DFT results

Crystal; Space group; System; Theory; Remark; Result
BeGeSb2; I-42d; electrons; HSE06 with spin–orbit coupling; -; "Seebeck coefficient at 900 K and a carrier concentration of 1e+18 cm⁻³ -4 μV/K; Seebeck coefficient at 900 K and a carrier concentration of 1e+19 cm⁻³ -236 μV/K; Seebeck coefficient at 900 K and a carrier concentration of 1e+20 cm⁻³ -192 μV/K; Seebeck coefficient at 900 K and a carrier concentration of 1e+21 cm⁻³ -102 μV/K"
BaNbO2N; P4mm, no. 99; valence-band holes; r2SCAN with spin–orbit coupling; -; "Seebeck coefficient at 900 K and a carrier concentration of 1e+18 cm⁻³ 853 μV/K; Seebeck coefficient at 900 K and a carrier concentration of 1e+19 cm⁻³ 655 μV/K; Seebeck coefficient at 900 K and a carrier concentration of 1e+20 cm⁻³ 457 μV/K; Seebeck coefficient at 900 K and a carrier concentration of 1e+21 cm⁻³ 260 μV/K"
BiP5; P2_1/m, no. 11; conduction electrons; r2SCAN with spin–orbit coupling; The undoped crystal's own electrons and holes change the coefficient by 10 μV/K or more up to 10²⁰ per cm³ at 300 K, up to 10²⁰ at 600 K and up to 10²¹ at 900 K, and the second set's often at heavier doping and lower temperature too. Those values hang on the overlap, and on giving electrons and holes the same relaxation time. r2SCAN can close a real gap. HSE06 gives these bands no gap; "Seebeck coefficient at 900 K and a carrier concentration of 1e+18 cm⁻³ -3 μV/K; Seebeck coefficient at 900 K and a carrier concentration of 1e+19 cm⁻³ -5 μV/K; Seebeck coefficient at 900 K and a carrier concentration of 1e+20 cm⁻³ -19 μV/K; Seebeck coefficient at 900 K and a carrier concentration of 1e+21 cm⁻³ -67 μV/K"
wurtzite-kesterite copper zinc silicon sulfide; -; conduction electrons; r2SCAN with spin–orbit coupling; -; "Seebeck coefficient at 900 K and a carrier concentration of 1e+18 cm⁻³ -600 μV/K; Seebeck coefficient at 900 K and a carrier concentration of 1e+19 cm⁻³ -407 μV/K; Seebeck coefficient at 900 K and a carrier concentration of 1e+20 cm⁻³ -247 μV/K; Seebeck coefficient at 900 K and a carrier concentration of 1e+21 cm⁻³ -122 μV/K"
CsNb(PO4)2; C2/m, no. 12; valence-band holes; r2SCAN with spin–orbit coupling; The holes are so heavy that they may hop rather than move in bands, which the calculation assumes; "Seebeck coefficient at 900 K and a carrier concentration of 1e+18 cm⁻³ 829 μV/K; Seebeck coefficient at 900 K and a carrier concentration of 1e+19 cm⁻³ 630 μV/K; Seebeck coefficient at 900 K and a carrier concentration of 1e+20 cm⁻³ 432 μV/K; Seebeck coefficient at 900 K and a carrier concentration of 1e+21 cm⁻³ 237 μV/K"
strontium pyrotantalate; Cmcm, no. 63; valence-band holes; r2SCAN with spin–orbit coupling; -; "Seebeck coefficient at 900 K and a carrier concentration of 1e+18 cm⁻³ 813 μV/K; Seebeck coefficient at 900 K and a carrier concentration of 1e+19 cm⁻³ 615 μV/K; Seebeck coefficient at 900 K and a carrier concentration of 1e+20 cm⁻³ 417 μV/K; Seebeck coefficient at 900 K and a carrier concentration of 1e+21 cm⁻³ 224 μV/K"
Ca2BiF; P21/c; holes; r2SCAN with spin–orbit coupling; The undoped crystal's own electrons and holes change the coefficient by 10 μV/K or more up to 10¹⁸ per cm³ at 900 K, and the second set's often at heavier doping and lower temperature too. Those values hang on the gap, and on giving electrons and holes the same relaxation time. r2SCAN usually makes a gap too narrow; "Seebeck coefficient at 900 K and a carrier concentration of 1e+18 cm⁻³ 574 μV/K; Seebeck coefficient at 900 K and a carrier concentration of 1e+19 cm⁻³ 393 μV/K; Seebeck coefficient at 900 K and a carrier concentration of 1e+20 cm⁻³ 207 μV/K; Seebeck coefficient at 900 K and a carrier concentration of 1e+21 cm⁻³ 85 μV/K"
KSn(SO4)F; P-1; electrons; r2SCAN with spin–orbit coupling; -; "Seebeck coefficient at 900 K and a carrier concentration of 1e+18 cm⁻³ -758 μV/K; Seebeck coefficient at 900 K and a carrier concentration of 1e+19 cm⁻³ -560 μV/K; Seebeck coefficient at 900 K and a carrier concentration of 1e+20 cm⁻³ -363 μV/K; Seebeck coefficient at 900 K and a carrier concentration of 1e+21 cm⁻³ -172 μV/K"
CaZnSi; P6_3/mmc, no. 194; valence-band holes; r2SCAN with spin–orbit coupling; The undoped crystal's own electrons and holes change the coefficient by 10 μV/K or more up to 10²⁰ per cm³ at 300 K, up to 10²⁰ at 600 K and up to 10²⁰ at 900 K, and the second set's often at heavier doping and lower temperature too. Those values, of which some even have their sign reversed, hang on the overlap, and on giving electrons and holes the same relaxation time. r2SCAN can close a real gap. HSE06 gives these bands no gap; "Seebeck coefficient at 900 K and a carrier concentration of 1e+18 cm⁻³ -25 μV/K; Seebeck coefficient at 900 K and a carrier concentration of 1e+19 cm⁻³ -24 μV/K; Seebeck coefficient at 900 K and a carrier concentration of 1e+20 cm⁻³ -16 μV/K; Seebeck coefficient at 900 K and a carrier concentration of 1e+21 cm⁻³ 39 μV/K"
Ba2SrMoO6; C2/m; electrons; HSE06 with spin–orbit coupling; -; "Seebeck coefficient at 900 K and a carrier concentration of 1e+18 cm⁻³ -727 μV/K; Seebeck coefficient at 900 K and a carrier concentration of 1e+19 cm⁻³ -529 μV/K; Seebeck coefficient at 900 K and a carrier concentration of 1e+20 cm⁻³ -333 μV/K; Seebeck coefficient at 900 K and a carrier concentration of 1e+21 cm⁻³ -149 μV/K"
MgCd3O4; Cmmm; holes; r2SCAN with spin–orbit coupling; The undoped crystal's own electrons and holes change the coefficient by 10 μV/K or more up to 10¹⁸ per cm³ at 600 K and up to 10¹⁹ at 900 K, and the second set's often at heavier doping and lower temperature too. Those values, of which some even have their sign reversed, hang on the gap, and on giving electrons and holes the same relaxation time. r2SCAN usually makes a gap too narrow. HSE06 gives these bands a gap of 1.33 eV; "Seebeck coefficient at 900 K and a carrier concentration of 1e+18 cm⁻³ -87 μV/K; Seebeck coefficient at 900 K and a carrier concentration of 1e+19 cm⁻³ 260 μV/K; Seebeck coefficient at 900 K and a carrier concentration of 1e+20 cm⁻³ 416 μV/K; Seebeck coefficient at 900 K and a carrier concentration of 1e+21 cm⁻³ 228 μV/K"
strontium zinc silicate; P-42_1m, no. 113; conduction electrons; r2SCAN with spin–orbit coupling; -; "Seebeck coefficient at 900 K and a carrier concentration of 1e+18 cm⁻³ -535 μV/K; Seebeck coefficient at 900 K and a carrier concentration of 1e+19 cm⁻³ -338 μV/K; Seebeck coefficient at 900 K and a carrier concentration of 1e+20 cm⁻³ -157 μV/K"
Ag2BiO3; Pnn2, no. 34; valence-band holes; r2SCAN with spin–orbit coupling; The undoped crystal's own electrons and holes change the coefficient by 10 μV/K or more up to 10¹⁹ per cm³ at 900 K, and the second set's often at heavier doping and lower temperature too. Those values hang on the gap, and on giving electrons and holes the same relaxation time. r2SCAN usually makes a gap too narrow. HSE06 gives these bands a gap of 1.50 eV; "Seebeck coefficient at 900 K and a carrier concentration of 1e+18 cm⁻³ 367 μV/K; Seebeck coefficient at 900 K and a carrier concentration of 1e+19 cm⁻³ 496 μV/K; Seebeck coefficient at 900 K and a carrier concentration of 1e+20 cm⁻³ 320 μV/K; Seebeck coefficient at 900 K and a carrier concentration of 1e+21 cm⁻³ 152 μV/K"
K3AlO3; C2/m, no. 12; valence-band holes; r2SCAN with spin–orbit coupling; The holes are so heavy that they may hop rather than move in bands, which the calculation assumes; "Seebeck coefficient at 900 K and a carrier concentration of 1e+18 cm⁻³ 874 μV/K; Seebeck coefficient at 900 K and a carrier concentration of 1e+19 cm⁻³ 675 μV/K; Seebeck coefficient at 900 K and a carrier concentration of 1e+20 cm⁻³ 477 μV/K; Seebeck coefficient at 900 K and a carrier concentration of 1e+21 cm⁻³ 278 μV/K"
lanthanum oxide; R-3c, no. 167; conduction electrons; r2SCAN with spin–orbit coupling; -; "Seebeck coefficient at 900 K and a carrier concentration of 1e+18 cm⁻³ -638 μV/K; Seebeck coefficient at 900 K and a carrier concentration of 1e+19 cm⁻³ -442 μV/K; Seebeck coefficient at 900 K and a carrier concentration of 1e+20 cm⁻³ -258 μV/K; Seebeck coefficient at 900 K and a carrier concentration of 1e+21 cm⁻³ -140 μV/K"
Ta2PdSe2S4; C2/m, no. 12; conduction electrons; r2SCAN with spin–orbit coupling; The undoped crystal's own electrons and holes change the coefficient by 10 μV/K or more up to 10²¹ per cm³ at 300 K, up to 10²¹ at 600 K and up to 10²¹ at 900 K, and the second set's often at heavier doping and lower temperature too. Those values hang on the overlap, and on giving electrons and holes the same relaxation time. r2SCAN can close a real gap. HSE06 gives these bands no gap; "Seebeck coefficient at 900 K and a carrier concentration of 1e+18 cm⁻³ -21 μV/K; Seebeck coefficient at 900 K and a carrier concentration of 1e+19 cm⁻³ -21 μV/K; Seebeck coefficient at 900 K and a carrier concentration of 1e+20 cm⁻³ -21 μV/K; Seebeck coefficient at 900 K and a carrier concentration of 1e+21 cm⁻³ -17 μV/K"
BaGaAlS4; P4/nbm; electrons; HSE06 with spin–orbit coupling; -; "Seebeck coefficient at 900 K and a carrier concentration of 1e+18 cm⁻³ -525 μV/K; Seebeck coefficient at 900 K and a carrier concentration of 1e+19 cm⁻³ -329 μV/K; Seebeck coefficient at 900 K and a carrier concentration of 1e+20 cm⁻³ -154 μV/K"
ordered MoTe1.5Se0.5; P3m1, no. 156; valence-band holes; r2SCAN with spin–orbit coupling; The undoped crystal's own electrons and holes change the coefficient by 10 μV/K or more up to 10¹⁸ per cm³ at 600 K and up to 10¹⁹ at 900 K, and the second set's often at heavier doping and lower temperature too. Those values, of which some even have their sign reversed, hang on the gap, and on giving electrons and holes the same relaxation time. r2SCAN usually makes a gap too narrow. HSE06 gives these bands a gap of 0.94 eV; "Seebeck coefficient at 900 K and a carrier concentration of 1e+18 cm⁻³ -76 μV/K; Seebeck coefficient at 900 K and a carrier concentration of 1e+19 cm⁻³ 248 μV/K; Seebeck coefficient at 900 K and a carrier concentration of 1e+20 cm⁻³ 299 μV/K; Seebeck coefficient at 900 K and a carrier concentration of 1e+21 cm⁻³ 127 μV/K"
LiGaBr4; P21/c; holes; r2SCAN with spin–orbit coupling; -; "Seebeck coefficient at 900 K and a carrier concentration of 1e+18 cm⁻³ 770 μV/K; Seebeck coefficient at 900 K and a carrier concentration of 1e+19 cm⁻³ 572 μV/K; Seebeck coefficient at 900 K and a carrier concentration of 1e+20 cm⁻³ 374 μV/K; Seebeck coefficient at 900 K and a carrier concentration of 1e+21 cm⁻³ 179 μV/K"
Ca3BiP; Pnma, no. 62; valence-band holes; r2SCAN with spin–orbit coupling; The undoped crystal's own electrons and holes change the coefficient by 10 μV/K or more up to 10¹⁸ per cm³ at 900 K, and the second set's often at heavier doping and lower temperature too. Those values hang on the gap, and on giving electrons and holes the same relaxation time. r2SCAN usually makes a gap too narrow. HSE06 gives these bands a gap of 1.12 eV; "Seebeck coefficient at 900 K and a carrier concentration of 1e+18 cm⁻³ 609 μV/K; Seebeck coefficient at 900 K and a carrier concentration of 1e+19 cm⁻³ 426 μV/K; Seebeck coefficient at 900 K and a carrier concentration of 1e+20 cm⁻³ 241 μV/K; Seebeck coefficient at 900 K and a carrier concentration of 1e+21 cm⁻³ 85 μV/K"
Ba4O3F2; C2/m, no. 12; conduction electrons; HSE06 with spin–orbit coupling; -; "Seebeck coefficient at 900 K and a carrier concentration of 1e+18 cm⁻³ -644 μV/K; Seebeck coefficient at 900 K and a carrier concentration of 1e+19 cm⁻³ -447 μV/K; Seebeck coefficient at 900 K and a carrier concentration of 1e+20 cm⁻³ -254 μV/K; Seebeck coefficient at 900 K and a carrier concentration of 1e+21 cm⁻³ -81 μV/K"
SrBiO2Cl; Cmcm, no. 63; valence-band holes; HSE06 with spin–orbit coupling; -; "Seebeck coefficient at 900 K and a carrier concentration of 1e+18 cm⁻³ 765 μV/K; Seebeck coefficient at 900 K and a carrier concentration of 1e+19 cm⁻³ 567 μV/K; Seebeck coefficient at 900 K and a carrier concentration of 1e+20 cm⁻³ 368 μV/K; Seebeck coefficient at 900 K and a carrier concentration of 1e+21 cm⁻³ 167 μV/K"
LaAlWO6; P312, no. 149; conduction electrons; r2SCAN with spin–orbit coupling; -; "Seebeck coefficient at 900 K and a carrier concentration of 1e+18 cm⁻³ -698 μV/K; Seebeck coefficient at 900 K and a carrier concentration of 1e+19 cm⁻³ -500 μV/K; Seebeck coefficient at 900 K and a carrier concentration of 1e+20 cm⁻³ -305 μV/K; Seebeck coefficient at 900 K and a carrier concentration of 1e+21 cm⁻³ -130 μV/K"
MgCd2S3; Imm2, no. 44; valence-band holes; r2SCAN with spin–orbit coupling; -; "Seebeck coefficient at 900 K and a carrier concentration of 1e+18 cm⁻³ 768 μV/K; Seebeck coefficient at 900 K and a carrier concentration of 1e+19 cm⁻³ 570 μV/K; Seebeck coefficient at 900 K and a carrier concentration of 1e+20 cm⁻³ 373 μV/K; Seebeck coefficient at 900 K and a carrier concentration of 1e+21 cm⁻³ 188 μV/K"
CaYCuTe2Se; Cmcm, no. 63; conduction electrons; HSE06 with spin–orbit coupling; -; "Seebeck coefficient at 900 K and a carrier concentration of 1e+18 cm⁻³ -556 μV/K; Seebeck coefficient at 900 K and a carrier concentration of 1e+19 cm⁻³ -369 μV/K; Seebeck coefficient at 900 K and a carrier concentration of 1e+20 cm⁻³ -184 μV/K; Seebeck coefficient at 900 K and a carrier concentration of 1e+21 cm⁻³ -61 μV/K"
Ba2HfSe4; I4/mmm, no. 139; conduction electrons; HSE06 with spin–orbit coupling; -; "Seebeck coefficient at 900 K and a carrier concentration of 1e+18 cm⁻³ -519 μV/K; Seebeck coefficient at 900 K and a carrier concentration of 1e+19 cm⁻³ -327 μV/K; Seebeck coefficient at 900 K and a carrier concentration of 1e+20 cm⁻³ -134 μV/K"
Ba3ZnPtO6; R-3c, no. 167; conduction electrons; r2SCAN with spin–orbit coupling; The electrons are so heavy that they may hop rather than move in bands, which the calculation assumes; "Seebeck coefficient at 900 K and a carrier concentration of 1e+18 cm⁻³ -859 μV/K; Seebeck coefficient at 900 K and a carrier concentration of 1e+19 cm⁻³ -661 μV/K; Seebeck coefficient at 900 K and a carrier concentration of 1e+20 cm⁻³ -463 μV/K; Seebeck coefficient at 900 K and a carrier concentration of 1e+21 cm⁻³ -263 μV/K"
strontium azide; Fddd, no. 70; conduction electrons; HSE06 with spin–orbit coupling; -; "Seebeck coefficient at 900 K and a carrier concentration of 1e+18 cm⁻³ -634 μV/K; Seebeck coefficient at 900 K and a carrier concentration of 1e+19 cm⁻³ -436 μV/K; Seebeck coefficient at 900 K and a carrier concentration of 1e+20 cm⁻³ -244 μV/K; Seebeck coefficient at 900 K and a carrier concentration of 1e+21 cm⁻³ -97 μV/K"
Cs2Li2TiO4; P-1; electrons; HSE06 with spin–orbit coupling; -; "Seebeck coefficient at 900 K and a carrier concentration of 1e+18 cm⁻³ -570 μV/K; Seebeck coefficient at 900 K and a carrier concentration of 1e+19 cm⁻³ -373 μV/K; Seebeck coefficient at 900 K and a carrier concentration of 1e+20 cm⁻³ -186 μV/K; Seebeck coefficient at 900 K and a carrier concentration of 1e+21 cm⁻³ -56 μV/K"
C4H6FKN2O6S; P-1; holes; r2SCAN with spin–orbit coupling; The holes are so heavy that they may hop rather than move in bands, which the calculation assumes; "Seebeck coefficient at 900 K and a carrier concentration of 1e+18 cm⁻³ 781 μV/K; Seebeck coefficient at 900 K and a carrier concentration of 1e+19 cm⁻³ 582 μV/K; Seebeck coefficient at 900 K and a carrier concentration of 1e+20 cm⁻³ 383 μV/K; Seebeck coefficient at 900 K and a carrier concentration of 1e+21 cm⁻³ 179 μV/K"
SrCa8Sb6; R-3, no. 148; valence-band holes; r2SCAN with spin–orbit coupling; -; "Seebeck coefficient at 900 K and a carrier concentration of 1e+18 cm⁻³ 594 μV/K; Seebeck coefficient at 900 K and a carrier concentration of 1e+19 cm⁻³ 401 μV/K; Seebeck coefficient at 900 K and a carrier concentration of 1e+20 cm⁻³ 213 μV/K; Seebeck coefficient at 900 K and a carrier concentration of 1e+21 cm⁻³ 75 μV/K"
molybdenum dibromide dioxide; Cc, no. 9; valence-band holes; r2SCAN with spin–orbit coupling; The undoped crystal's own electrons and holes change the coefficient by 10 μV/K or more up to 10¹⁸ per cm³ at 900 K, and the second set's often at heavier doping and lower temperature too. Those values hang on the gap, and on giving electrons and holes the same relaxation time. r2SCAN usually makes a gap too narrow. HSE06 gives these bands a gap of 1.98 eV; "Seebeck coefficient at 900 K and a carrier concentration of 1e+18 cm⁻³ 752 μV/K; Seebeck coefficient at 900 K and a carrier concentration of 1e+19 cm⁻³ 566 μV/K; Seebeck coefficient at 900 K and a carrier concentration of 1e+20 cm⁻³ 369 μV/K; Seebeck coefficient at 900 K and a carrier concentration of 1e+21 cm⁻³ 180 μV/K"